First-principles data

Q: What does HSE06 (relaxed in HSE06) give for interstitial O in non-crystalline In-Ga oxide of metal ratio In:Ga = 1:1 (where, in charge state 0, a peroxide bond joins an O lying 2.00 Å from Ga and 2.16 Å from In to an O lying 2.22, 2.34 and 2.53 Å from three In atoms) (remark: a learned potential made the glass; not checked against measurements, and a related check on crystals missed; the RPA puts such levels lower in energy; one site in one model)?
A: The (2-/0) charge transition level below the CBM is 0.93 eV.